formula; space group; system; method; result
Ga2Al2TeSe5; P1, no. 1; -; HSE06; mean atomic volume 26.3 Å³ per atom
ScRh4; C2/m, no. 12; lutetium on the scandium site (Lu_Sc), 1 in 6; r²SCAN; substitution energy E_sub 0.33 eV
Pt2GeSi; Pmc21; neutral Pt vacancy (site 2 of 4), 32-atom cell, from the pure elements; r²SCAN; formation energy E_f 1.42 eV
VCoSi(11-20); R-3m, no. 166; 5.6 Å film; r²SCAN; "mean nearest-neighbour (NN) spacing 2.279 Å; extent of the slab's atomic coordinates along the surface normal 4.052 Å; minimum nearest-neighbour distance 2.230 Å"